Calculations on the gas-phase abstraction AlF3 + SiCl3 → AlF2 + SiCl3F with ωB97X-D3(BJ) yield a first reactant's reacting Al–F bond length of 1.64 Å, a MBO of the reacting Al–F bond in reactant 1 of 1.15 and a Hirshfeld partial charge on the Al atom of the first reactant of 0.86 e.
Calculations on a C atom (in C10H10Hf; bonded to H, 2 C and Hf; one of 7 alike) of reacted HfCp2Me2 (split into C10H10Hf (on W) and 2 × CH3 (on W)) on bare W(110) (coverage 0.88 per nm²) with RPBE ΔSCF on r2SCAN+rVV10 geometries (remark: its lab check passed, but had no case like this; other products may be lower) yield an EB(C 1s) (EF = 0, calibrated to one experimental line) of 284.64 eV.
Calculations on Se on O's site in InGaZnO4 in P2/m (with its cations ordered, on the O site with 1 Ga + 3 In neighbours at a mean 2.15 Å, net spin 1 μB at charge +3 and 0 μB at charge +2, in a metastable form at charge +2) with hybrid DFT (HSE06) (remark: it has rearranged away from the named sites; one charge is never the lowest (negative U); an unsure charge correction) yield a (3+/2+) CTL above the VBM of 0.59 eV and a (3+/2+) CTL below the CBM of 2.43 eV.
Calculations on the gas-phase dissociative electron attachment e⁻ + W(iPr)Cl5 → WCl5 + iPr⁻ with PBE0-D3(BJ)//ωB97X-D3(BJ) (remark: not checked against measurements) yield a thermochemical threshold at 0 K of 1.17 eV.
Calculations on Ir(cyclo[CCHCHCHCH]) adsorbed on Ir(111) with rev-vdW-DF2 (remark: this method missed its lab check) yield a formation energy referenced to solid Ir and gas-phase CH4 and H2 of 6.04 eV.
Calculations on a surface Ru atom (bonded to 3 H and 9 Ru, and to S of the adsorbate; 0.1 Å above the adsorbate-free surface's top heavy atom; one of 3 alike) beside adsorbed atomic S on 1 ML H(fcc)/Ru(0001) (θ = 0.99 nm⁻²) with PBEsol ΔSCF on r2SCAN+rVV10 geometries yield an EB(Ru 3d5/2) (EF = 0, calibrated to one experimental line) of 279.90 eV and a Ru 3d5/2 core-level shift with respect to the substrate line of -0.09 eV.
With ωB97M-V//PBE0-D3(BJ), we obtain for the gas-phase reaction La(iPr)3 → La(iPr)2 + iPr (remark: not checked against measurements) a bond-breaking enthalpy at 298 K of 257.9 kJ/mol, a ΔrG (298 K, 1 bar) of 201 kJ/mol, a ΔrG (500 K, 1 bar) of 160 kJ/mol and a ΔrG (700 K, 1 bar) of 121 kJ/mol.
With r2SCAN + transition-state theory with a kT/h prefactor, we obtain for defect-free O site near the all-amorphous interface of HfO2 on In3GaZn2O8 (2.0 Å into the amorphous HfO2 from interface 1, total charge +1, reaction: O-H → H on another O, sought towards the channel's middle) (remark: one path at one site in one model; not checked against measurements) an order of magnitude, log10(k/s⁻¹), of the forward rate with zero-point vibrational energy correction at 125 °C of -1.4 and an order of magnitude, log10(k/s⁻¹), of the forward rate with zero-point vibrational energy correction at 400 °C of 4.6.
Calculations on the gas-phase reaction AlH2(NiPr2) → AlH3 + iPrN=CMe2 with transition-state theory on r2SCAN-D4//PBE0-D3(BJ) (remark: not checked against measurements; the saddle lies below the separated products) yield a base-10 logarithm of the high-pressure limiting rate constant (in s⁻¹) at 200 °C of 1.1, a base-10 logarithm of the high-pressure limiting rate constant (in s⁻¹) at 300 °C of 3.2 and a base-10 logarithm of the high-pressure limiting rate constant (in s⁻¹) at 400 °C of 4.7.
Calculations on the aqueous cleavage of the Si-Si bond of Si(SiH3)2(OH)-SiH3 (a cluster model of silicon) by water (6 further explicit waters, in pure water, associative path) with r2SCAN-D4/SMD//B3LYP-D4 (remark: this method missed its lab check) yield a reactant-complex free energy at 25 °C, referenced to the free reactants of 7.2 kJ/mol, a ΔG(separated reactants → TS1) for Si-O formation with 2 H transfers at 25 °C of 80.0 kJ/mol, a ΔG of the first intermediate (adduct) vs. separated reactants at 25 °C of 74.5 kJ/mol, a ΔG(TS2) vs. separated reactants (Si-Si breaks, H transfer, 25 °C) of 84.4 kJ/mol, a Gibbs free energy change at 25 °C from the separated reactants to the second intermediate, with the bond broken and a new group bonded to the central atom of 71.7 kJ/mol and a ΔG(separated reactants → product complex) at 25 °C of -69.1 kJ/mol.
With r2SCAN+rVV10//rev-vdW-DF2, we obtain for cyclopentadienyl formation on Co(0001) via cyclo[CH(O)CHCHCHCH]* → C5H5* + O* (remark: not checked against measurements) a ΔE of reaction with adsorbates at infinite separation of -0.75 eV.
With transition-state theory with Eckart tunneling on CCSD(T)//ωB97X-D3(BJ), we obtain for the gas-phase oxidative addition of H2O to Rh(CH2CHCH2)(CO)2 to form RhH(CH2CHCH2)(OH)(CO)2 (remark: the same calculation in ωB97M-V missed its lab check on rates; may be far slower at low pressure; its basis overbinds saddles with such heavy atoms, so the barrier is probably too low) a common logarithm of the high-pressure limiting rate coefficient in cm³ molecule⁻¹ s⁻¹ at 100 °C of -37.6, a common logarithm of the high-pressure limiting rate coefficient in cm³ molecule⁻¹ s⁻¹ at 200 °C of -32.5, a common logarithm of the high-pressure limiting rate coefficient in cm³ molecule⁻¹ s⁻¹ at 300 °C of -29.1 and a common logarithm of the high-pressure limiting rate coefficient in cm³ molecule⁻¹ s⁻¹ at 400 °C of -26.7.
Calculations on the ionizing electron–CF3COOH collision in the gas phase that yields the CF3CO cation, a neutral OH fragment and 2 free electrons (parent molecule: trifluoroacetic acid) with PBE0-D3(BJ)//ωB97X-D3(BJ) yield a thermochemical threshold at 0 K of 13.35 eV.
Calculations on gaseous HfClBr (name: bromochlorohafnium) with ωB97M-V//ωB97X-D3(BJ) (remark: spin-contaminated) yield a ΔE_elec(triplet − singlet) of 0.56 eV.
With optB88-vdW//rev-vdW-DF2, we obtain for RuB in P-6m2 (remark: not checked against measurements) a ΔfG at T = 200 °C within the harmonic approximation of -0.301 eV/atom, a ΔfG at T = 300 °C within the harmonic approximation of -0.301 eV/atom and a ΔfG at T = 400 °C within the harmonic approximation of -0.301 eV/atom.
With CCSD(T)//ωB97X-D3(BJ), we obtain for dissociative electron capture by Ir(NO) to form Ir + NO⁻ in the gas phase (remark: not checked against measurements; some of this molecule's thresholds have a large triples correction; includes a large, rough spin-orbit shift) a thermochemical threshold at 0 K of 2.91 eV.
Calculations on SiBrI3 on Si-terminated NbSi2(10-12) with optB88-vdW//rev-vdW-DF2 (remark: the same calculation in rev-vdW-DF2 missed its lab check on binding energies) yield a Gibbs free energy change on adsorption (harmonic) at 200 °C and 10 Pa of 0.41 eV, a Gibbs free energy change on adsorption (harmonic) at 300 °C and 10 Pa of 0.67 eV and a Gibbs free energy change on adsorption (harmonic) at 400 °C and 10 Pa of 0.93 eV.
Calculations on one Sn atom on a free-standing pristine SnS2 monolayer with the octahedral 1T structure with r2SCAN+rVV10 (remark: not checked against measurements; may not be converged; the highest hop lies on one face, not in the crossing) yield an out-of-plane migration barrier through the layer from the landing site of 1.88 eV.
With r2SCAN+rVV10, we obtain for the reaction SnH4(g) → SnH3* + H* (dissociative adsorption) at neighbouring atoms of two dimers in one row (bare Ge and bare Ge) on unpassivated, adsorbate-free Si(001) surface, 2×1 (surface supercell of 2.36 nm²) (remark: a state with two lone dangling bonds may have a lower, spin-polarized form) a new Sn-Ge bond length in the product of 2.60 Å and a new H-Ge bond length in the product of 1.53 Å.
With HSE06 + transition-state theory with a kT/h prefactor, we obtain for near-interfacial V_O in an amorphous HfO2/InGaZn4O7 bilayer, both layers amorphous (2.9 Å into the amorphous InGaZn4O7 from interface 2, total charge 0, reaction: the O vacancy + H2 → 2 H on its cations) (remark: one path at one site in one model; not checked against measurements) a log10(k_reverse [s⁻¹]) at 125 °C, incl. ZPE of -5.6 and a log10(k_reverse [s⁻¹]) at 400 °C, incl. ZPE of 2.2.
With DFT (PBEsol), we obtain for boron-doped wurtzite AlN (12.5% of cation sites) (stress-free, one Al42B6N48 SQS, most favourable unconstrained ferroelectric reversal path identified in a cell of 48 f.u.) (remark: not checked against measurements) a transition-state energy for polarization switching, relative to the initial polar state of 79.2 meV per formula unit.
With PBEsol + non-self-consistent spin-orbit coupling on rescaled r2SCAN geometries, we obtain for a freestanding [2-1-10]-oriented nanowire, 1.58 nm in diameter, of MoP in P-6m2, no. 187 (modeled as a periodic Mo22P22 cell of 44 atoms) (remark: functionals differ widely on its moments) a Fermi-level DOS per atom of 0.624 states/(eV atom).
With DD-PBE0 on HSE06 geometries, we obtain for the Ge_Si-Zn_Si associate in Si (charge -1, spin 1/2, about Cs symmetry, nucleus: Si with 4 Si at 2.35 to 2.36 Å, 3.81 Å from the atom with the most spin) (remark: sensitive to the k-mesh; the isotropic part lacks core polarization) a ²⁹Si Fermi contact term of -13.9 MHz and an anisotropic HF interaction constant b for ²⁹Si (defined by A∥ = a + 2b) of -4.38 MHz.
With DFT (r2SCAN), we obtain for the Ta_Nb defect in B-Nb2O5 (remark: this charge state isn't settled) a shortest Ta–O bond length, q = +2 of 1.84 Å and a Ta dopant offset from the lattice site at q = +2 of 0.16 Å.
Calculations on an O atom (bonded to 3 In and 1 Ga at 1.87 to 2.49 Å) in amorphous multicomponent oxide with In, Ga and Zn cations in a mole ratio of 3:1:2 (pristine structure from quench run 4) with LAK on r2SCAN geometries (remark: such values missed their lab check; a learned potential made the glass) yield an electric quadrupole coupling constant C_Q of the O-17 nucleus of -3.10 MHz.
With ωB97M-V/C-PCM//B3LYP-D4, we obtain for Si nitride Si-N bond cleavage by H3PO4 + H3O⁺ (Si(OH)3-NHSiH3 cluster, water as solvent) (reactants plus 3 explicit H2O, preformed etchant complex conc. 1 M, associative mechanism) (remark: this method missed its lab check; ωB97M-V's Si-N barriers are far below those from measured etch rates) a maximum Gibbs energy rise from the reactants or any minimum to a later transition state at 25 °C of 31.8 kJ/mol and a log10(k_Eyring/s⁻¹) per bond at 25 °C with 1 mol/L pre-associated etchant of 7.2.
With PBE0-D3(BJ), we obtain for the gas-phase reaction GaH2(NHMe) → GaH3 + HN=CH2 a size of the imaginary frequency along the reaction coordinate at the transition state of 591 1/cm, a C···H separation in the TS structure for the bond undergoing scission of 1.767 Å, a Ga···N separation in the TS structure for the bond undergoing scission of 2.087 Å and a forming Ga-H bond length in the transition state of 1.673 Å.
With harmonic transition-state theory on rev-vdW-DF2, we obtain for the decomposition of SiH2I* into SiHI* and H* over Si/Ti-terminated TiSi2(131) in the C54 phase (lattice constants ordered a < b < c) (remark: this method missed its lab check on barriers; the barrier may be too low, as DFT didn't follow the whole path) a log10 of the forward rate constant in s⁻¹ at 200 °C of 7.6, a log10 of the forward rate constant in s⁻¹ at 300 °C of 8.5, a log10 of the forward rate constant in s⁻¹ at 400 °C of 9.2 and a base-10 logarithm of the per-site reverse rate constant in s⁻¹ at 300 °C and unit coverages of 6.8.
With vdW-DF2, we obtain for SiI4 adsorbed on bare TiN(100) (coverage 0.86 per nm², reacted: split into SiI3 (on Ti) and I (on Ti), 1 I-Si bond opened) (remark: the same calculation in r2SCAN+rVV10 missed its lab check; other products may be lower) a reactive adsorption energy relative to the gas-phase molecule (negative = exothermic) of -3.17 eV.
With HSE06 on r2SCAN geometries, we obtain for an O atom (bonded to 3 In; to 4 In without the defect; 3.07 Å from the defect) at an O vacancy holding two H (charge +2; as one H on metal and a hydroxyl; the missing O was bonded to 3 In; nearest metals In at 1.8 Å, In at 2.2 Å, In at 2.3 Å, In at 3.7 Å and In at 3.7 Å) in indium gallium oxide (amorphous, 3 In per 1 Ga) (remark: such values missed their lab check; a learned potential made the glass; the sign means little, as η is near 1) an electric quadrupole coupling constant C_Q of the O-17 nucleus of 3.07 MHz.
With HSE06 on r2SCAN geometries, we obtain for an H atom (neighbours Ga at 1.60 Å (which has 3 O), Ga at 1.97 Å (4 O); nearest O at 2.30 and 2.52 Å) at an O vacancy holding one H (charge 0; as H on metal; the missing O was bonded to 3 Ga; nearest metals Ga at 1.8 Å, Ga at 1.9 Å, Ga at 2.3 Å, Zn at 3.1 Å and Zn at 3.2 Å) in gallium zinc oxide (amorphous, 1 Ga per 1 Zn) (remark: not checked against measurements; a learned potential made the glass; this form is never the stable one in HSE06) a ¹H a_iso of 5.4 MHz, a ¹H A-tensor principal value (smallest by absolute value) of 3.4 MHz, a principal value of A(¹H) with the second-largest magnitude of 4.3 MHz and a ¹H hyperfine interaction along the principal axis of strongest coupling of 8.5 MHz.
With scalar-relativistic ωB97M-V, we obtain for an isolated Co⁰–Nb⁰ atom pair (lowest-energy electronic solution found, vs. two non-interacting atoms) (remark: not checked against measurements) an interatomic potential at 0.6 Å of 985.3 eV, an interatomic potential at 0.7 Å of 531.0 eV, an interatomic potential at 0.8 Å of 293.0 eV, an interatomic potential at 0.9 Å of 167.8 eV, an interatomic potential at 1 Å of 98.47 eV and an interatomic potential at 1.1 Å of 57.76 eV.